First-principles data

crystal, space group, case, method, calculated energy gap [eV], lab value
zinc-blende GaN, F-43m, -, PBE0, 3.32, "band gap 3.3 eV (zincblende, 0 K, direct)"
NaTaO3, P4/mbm, at 8 GPa, HSE06@PBE, 4.29, NaTaO3 (perovskite): band gap 4.0 eV (undoped photocatalyst)